DFT results

crystal & case & functional & zero-point energy correction [eV] \\
\hline
gaseous As(tBu)Cl2⁻ & doublet, anion of: (tert-butyl)dichloroarsine & ωB97X-D3(BJ) & 3.367 \\